First-principles data

| formula | space group | theory | remark | ratio of bulk modulus to shear modulus | longitudinal sound velocity vL [km/s] | vt [km/s] | mean sound velocity vm [km/s] | Debye temperature (ΘD) [K] | κ_min [W/(m·K)] |
|---|---|---|---|---|---|---|---|---|---|
| BaBSe3 | #12 | r²SCAN+rVV10 | metallic, and in good metals electrons carry most of the heat | 2.40 | 2.88 | 1.49 | 1.67 | 162 | 0.35 |
| Sr2Cu3InGa4 | #115 | DFT (r2SCAN) | metallic, and in good metals electrons carry most of the heat | 1.93 | 4.23 | 2.34 | 2.60 | 286 | 0.67 |
| Na2UF6 | #147 | r²SCAN+U | - | 1.88 | 4.31 | 2.40 | 2.68 | 341 | 0.93 |
| Gd2(CN2)NBr | #65 | DFT (r2SCAN) | - | 2.51 | 4.60 | 2.35 | 2.63 | 307 | 0.79 |